Compound  Space group  Case  Functional  Remark  Result
Ga vacancy near the interface of amorphous Al2O3 on β-Ga2O3(-201)  -  2.3 Å into the β-Ga2O3 from interface 1  r2SCAN  one site in one model; shallow levels aren't counted; includes a wider rearrangement of the stack  thermodynamically stable charge state with Fermi level at the valence band edge of β-Ga2O3 2 e; stable charge state q for EF at conduction-band minimum of β-Ga2O3 -3 e
Cu grown by thermal ALD on Cu(111) from Cu(dmap)2/(CH3)2NNH2  -  doses: 10 Pa for 2 s then 100 Pa for 10 s, with 5 s purges, dmap: 1-dimethylamino-2-propoxide  a mean-field microkinetic model on r2SCAN+rVV10//rev-vdW-DF2 (worse than guessing on published processes)  this model missed its lab check; deposition by the precursor itself is probably false at low temperatures; the precursor already loosens a ligand as it lands; the model has no sink for the precursor's carbon, so any that stays limits growth; unlimited, CVD-like growth from an endless supply of gas, with solid C favoured  net Cu GPC at 400 °C 120000 atoms/nm²
reaction [Sn(OH)6]²⁻ + C6H8O7 ⇌ [Sn(C6H5O7)(OH)3]²⁻ + 3 H2O in aqueous solution  -  ligand, in any protonation state: citrate  ωB97M-V/C-PCM//B3LYP-D4 with no outer waters  not checked against measurements, and ωB97M-V/SMD's mean absolute error on binding constants is 9.3 log units  base-10 logarithm of the equilibrium constant at 25 °C 30.4
adsorbed NO on Hf/N-terminated HfN(100)  -  -  optB88-vdW//rev-vdW-DF2  the same calculation in rev-vdW-DF2 missed its lab check on binding energies  ΔG of adsorption at 200 °C and a pressure of 10 Pa, harmonic adsorbate model -1.88 eV; ΔG of adsorption at 300 °C and a pressure of 10 Pa, harmonic adsorbate model -1.63 eV; ΔG of adsorption at 400 °C and a pressure of 10 Pa, harmonic adsorbate model -1.37 eV
amorphous Hf2Si2O5N2  -  reaction Si-O + NH3 → Si-NH2 + H-O of one molecule with one Si-O bond, at one 1.6 Å bond picked as typical, with the attacked Si bonded to 2 O and 2 N, and the leaving O to 1 Si and 2 Hf at angles of 94° and 154° to the bond  PBE0-D3(BJ) on r2SCAN+rVV10 geometries  barely checked against measurements; a learned potential made the glass; other bonds change too; probably about 0.2 eV too low, to judge by coupled cluster on molecules; the search is unsure in glasses with a metal; the highest of 3 saddles; includes the molecule's move from another atom, where it may react more easily; a higher saddle may lie on the way  barrier to reaction from the molecule's energetically most favourable state beside the bond 2.23 eV
AlH(CH3)2 on Al-terminated theta-phase CuAl2(001) with a preadsorbed chlorine density of 9.6 × 10¹⁴ atoms/cm²  -  1.46 nm² cell  RPBE//rev-vdW-DF2  the same calculation in rev-vdW-DF2 missed its lab check on clean surfaces; the surface itself rearranges; the layer rearranges into a higher form than its reference, and a lower one may exist; the layer has a lower arrangement that the search missed; may include a further rebuilding of the surface; it binds differently on the clean surface  adsorption energy penalty vs. the clean surface (positive = weaker binding) 0.60 eV
Ag at the grain boundary of a Σ3 (112)[1-10] symmetric tilt bicrystal of fcc Rh  -  1.41 solute atoms per nm²  r2SCAN  this method missed its lab check  impurity segregation energy at its preferred segregation site, relative to its preferred site in bulk rhodium (negative if bound) -0.38 eV
amorphous Ga-Zn oxide (Ga:Zn = 1:2)  -  Zn atom (bonded to 4 O; 3.97 Å from the defect) at an O vacancy holding one H (charge -1; as H on metal; the missing O was bonded to 1 Ga and 2 Zn; nearest metals Zn at 1.4 Å, Ga at 1.6 Å, Zn at 2.3 Å, Zn at 3.2 Å and Zn at 3.3 Å)  HSE06 on r2SCAN geometries  such values missed their lab check; a learned potential made the glass; metals trap two of the electrons, and in HSE06 such forms are almost never as stable as charge +1  ⁶⁷Zn C_Q 21.5 MHz
freestanding ZrO2 membrane with (-111) faces and 6 cation layers, derived from the monoclinic P21/c polymorph  -  bare, doped with 1 Be for Zr and 1 O vacancy per 44 Å² cell, dopants in the outermost cation layer  one-shot HSE06 on r2SCAN+rVV10 orbitals and geometries  the same calculation in r2SCAN+rVV10 missed its lab check  Be segregation energy relative to the film center, negative when favorable -1.952 eV per Be
β-Si3N4(0001) with 6.0 NH2 and 6.0 NH per nm²  -  band of the C-C stretch of CH2 bonded to C and Si (mixed with the rock of CH3 bonded to C; C-C stretch of CH3 bonded to C; the lower in wavenumber of 2 such; one mode per cell) at the reacting site after the step N-H* + Si(nPr)Cl3 → N-Si(nPr)Cl2* + HCl, 1.5 nm² cell  r2SCAN+rVV10  such values missed their lab check in r2SCAN+rVV10; the product may have lower forms  harmonic frequency ω 904 1/cm; harmonic frequency ω of the deuterated analog (D for H) 715 1/cm
amorphous oxide with a metal composition of In:Ga:Zn = 1:4:1  -  Ga atom (bonded to 4 O at 1.81 to 1.85 Å), defect-free, quenched sample 8  r2SCAN with semicore states  such values missed their lab check; a learned potential made the glass  ⁷¹Ga quadrupole coupling constant (C_Q) 15.0 MHz
Ni2Al3  P-3m1, #164  tantalum diffusing by the vacancy mechanism, on Al's site, paired with a vacancy of Al  r2SCAN  not checked against measurements; activation energies built on it missed their lab check  activation energy for migration within the (001) plane 0.96 eV; upper limit on the migration energy for diffusion in all three dimensions 1.16 eV; highest saddle-point energy for solute jumps, relative to the most stable solute–vacancy pair 0.96 eV
amorphous oxide with a metal composition of In:Ga:Zn = 1:1:2  -  O atom (bonded to 1 In, 1 Ga and 1 Zn; to 1 In, 1 Ga and 2 Zn without the defect; 2.44 Å from the defect) at an O vacancy holding one H (charge +1; as H on metal; the missing O was bonded to 1 In and 2 Zn; nearest metals Zn at 1.9 Å, Zn at 1.9 Å, In at 2.8 Å, Ga at 3.2 Å and Ga at 3.4 Å)  LAK on r2SCAN geometries  such values missed their lab check; a learned potential made the glass  ¹⁷O C_Q 4.34 MHz
unpassivated silicon (100) in the p(2×2) tilted-dimer structure  -  Cl atom (in Cl3Mo; bonded to Mo) of reacted MoCl5 (split into Cl3Mo (on Si) and 2 × Cl (on Si)), coverage 0.85 per nm²  r2SCAN ΔSCF on r2SCAN+rVV10 geometries  not checked against measurements; other products may be lower  Cl 2p3/2 BE shift (reference: Cl attached to H in HCl vapor) -4.46 eV; initial-state component of the Cl 2p3/2 binding energy shift with respect to Cl bound to H in gaseous HCl -0.69 eV; final-state effect on the Cl 2p3/2 core-electron binding energy shift from Cl bonded to H in gaseous HCl -3.77 eV
α-Al2O3  -  defect pair of interstitial hydrogen and a zinc-for-aluminum substitution, charge -1, spin 1/2, about C3 symmetry, nucleus: Al with 6 O at 1.88 to 1.97 Å and 1 H at 1.95 Å, 1.95 Å from the atom with the most spin  DD-PBE0 on HSE06 geometries  this charge is never the stable one; the isotropic part lacks core polarization  isotropic ²⁷Al HFCC -27.0 MHz; axial part b of the aluminum-27 hyperfine interaction (A∥ = A_iso + 2b) 2.49 MHz
SiH2I2 adsorbed on Ru/Si-terminated CsCl-type RuSi(110) precovered with 14.4 Si per nm²  -  0.97 nm² cell  rev-vdW-DF2  this method missed its lab check on clean surfaces; it may split as it lands; it binds differently on the clean surface  adsorption energy penalty vs. the clean surface (positive = weaker binding) 1.34 eV
Mg at the grain boundary of a Σ7 (321)[-111] symmetric tilt bicrystal of bcc Mo  -  substituting for Mo, 5.38 solute atoms per nm²  PBEsol + Landauer transport  the same calculation in r2SCAN missed its lab check on pure metals' clean boundaries; the solute changed the boundary's structure; may not be converged  additional specific resistance due to the solute 0.266 fΩ m²; resistance-area product 1.00 fΩ m²; mean electron reflection probability 55.3 %; Landauer conductance per unit area 0.5507 ×10¹⁵ S/m²
aqueous oxidation of the Si-P bond of SiH2(OH)-PH2 (a cluster model of phosphorus-doped silicon) by H2O2 with HF  -  3 further explicit waters, etchant at 1 mol/L, its parts already together, multistep oxidation  PBE0-D3(BJ)/SMD//B3LYP-D4  this method missed its lab check; the change with temperature is unreliable  per-bond log10 TST rate (rate in s⁻¹) for 1 M preassociated etchant at T = 80 °C -0.3
heavily N-doped Si3Ge (P-4m2) with 1.04% substitution on the Si sublattice (3.8×10²⁰ cm⁻³)  -  ordered alloy, periodic array of neutral dopants, site beside 4 Si, at the undoped r2SCAN lattice, site symmetry m, no spin-orbit coupling  LAK on r2SCAN geometries  not checked against measurements; another form is close in energy, and other methods may prefer it; one dopant per cell can't show mixed charge states  number of itinerant carriers in the host bands per dopant 0.00
Ge(110), with one H on each top Ge atom  -  etch step (*Ge)Ge(OH)3 + H2O(g) + NH3(g) → *GeH + Ge(OH)4(g) + NH3(g) (H2O breaking the last Ge-Ge back bond, with NH3 as the proton's relay; once the site has reacted with 2 H2O), 1.36 nm² cell  r2SCAN+rVV10  may include the relief of strain in an etched pit  outward dipole difference per cell, μ_final − μ_initial, between the surfaces after and before the step, with any gaseous product desorbed -0.06 e Å
β-ZrF4(100) with one additional formula unit of ZrF4  -  reaction Zr* + F* + H2O(g) → Zr(OH)* + HF(g) at the added Zr atom (originally bonded to 6 F), 1.54 nm² cell  ωB97M-V//r2SCAN+rVV10  not checked against measurements  ligand-uptake reaction energy 0.22 eV
HfZrO4  Pc  Si on Hf's site next to a vacancy of O, on the O site with 2 Hf + 2 Zr neighbours at a mean 2.19 Å, net spin 1 μB at charge +1 and 0 μB at charge 0, in a metastable form at charge 0  DD-r2SCAN  one charge is never the lowest (negative U); such values missed their lab check  spectral width of the emission at T = 0 K (e⁻ capture, initial q = +1) 0.47 eV
NiAl  Pm-3m, #221  in compression along [100], other stresses relaxed  r2SCAN  past the first instability in r2SCAN  lowest normal-mode frequency of a small supercell at 10% compression strain (center-of-mass translations omitted, negative for an unstable mode) -0.74 THz
decomposition of surface-bound RhCl(CO)2 to surface-bound Rh(CO)2 and Cl on Si-terminated MnP-type RhSi(011) (b < a < c) bearing an I precoverage of 7.6 per nm²  -  1.58 nm² cell  optB88-vdW//rev-vdW-DF2  the same calculation in rev-vdW-DF2 missed its lab check on clean surfaces' barriers; any barrier to entering the layer is left out; the saddle is mainly another motion than the bond's breaking  apparent activation energy relative to the gas-phase reactant -0.27 eV
bare tetragonal SrTiO3(001), SrO-ended  -  ordered monolayer of the alcohol C8H18O (R-OH → RO* + H*, R = octyl, H* on a surface anion), 3.3 molecules per nm², 1 per cell  rev-vdW-DF2  -  number of tail bonds in the gauche conformation 0 per cell; average number of bonds to the surface 2 per molecule; average distance from the adsorbate's O to the surface Sr atoms it is bonded to 2.56 Å
amorphous WO3  -  reaction W-O + H2O → W-OH + H-O of one molecule with one W-O bond, at one 1.83 Å bond picked as typical, with the attacked W bonded to 6 O, and the leaving O to 2 W at an angle of 112° to the bond  PBE0-D3(BJ) on r2SCAN+rVV10 geometries  the same calculation in r2SCAN+rVV10 missed its lab check on reaction energies; a learned potential made the glass; its cells are open ones, with large voids; the search is unsure in glasses with a metal; the attacked bond doesn't fully break  ΔE_rxn (vs. free molecule + empty glass, negative = favourable) 0.06 eV
body-centered cubic Nb  -  vacancy-assisted diffusion of substitutional palladium on niobium sites, path: the lowest for long-range travel  RPBE  an unconfirmed saddle  migration barrier 1.04 eV
bilayer of GaSe-type GaInSe2 (Se-In-Ga-Se from the bottom) on SnSe2 in AbC BaaB stacking  -  sites lettered from the bottom, anions in capitals, strained to a common lattice  r2SCAN+rVV10  not checked against measurements  energy relative to AbC AccA stacking 8.64 meV per unit cell; interlayer distance between facing atomic planes 3.194 Å; dipole potential step (upper vacuum relative to lower vacuum) 286.5 mV; interlayer shear mode of rigid layers 12.5 1/cm; wavenumber of the rigid-layer breathing mode 24.1 1/cm; interlayer electron transfer (bottom to top) -0.29 ×10¹² cm⁻²
GeSe2 with an amorphous structure  -  reaction Ge-Se + HCl → Ge-Cl + H-Se of one molecule with one Ge-Se bond, at one 2.44 Å bond picked for a low transition state, with the attacked Ge bonded to 2 Se, and the leaving Se to 2 Ge at an angle of 94° to the bond  r2SCAN+rVV10  not checked against measurements; a learned potential made the glass  pre-reaction complex (PRC) formation energy from the free gas molecule and the empty glass host -0.15 eV
parallel bilayer of GaSe-type AlSe on SnS2 in AbC CaaC stacking  -  sites lettered from the bottom, anions in capitals, strained to a common lattice  LDA  not checked against measurements  energy relative to AbC AbbA stacking 65.64 meV per unit cell; interlayer distance between facing atomic planes 3.728 Å; dipole potential step (upper vacuum relative to lower vacuum) 23.7 mV
bare (10-10) surface of AlN  -  ordered monolayer of the carboxylic acid C13H10O2 (R-COOH → RCOO* + H*, R = biphenyl-4-yl, H* on a surface anion), 4.32 molecules per nm², 2 per cell  optB88-vdW on rev-vdW-DF2 geometries  not checked against measurements  reaction energy per molecule relative to the uncoated surface and gas-phase molecules (negative = favorable) -5.12 eV
GaN(0001), with OH on three in four of the top Ga atoms and H2O on the rest  -  reaction O-H* + TiCl4 → O-TiCl3* + HCl (first ligand exchange), 1.05 nm² cell  ωB97M-V//r2SCAN+rVV10  not checked against measurements; other bonds change too; the polar slab has an unscreened field  E_ads before reaction (negative = bound) -1.44 eV; reaction energy ΔE, separated reactants → separated products -1.15 eV; reaction energy from separated reactants to adsorbed products, before desorption -1.66 eV; ΔE_des of the gaseous product 0.51 eV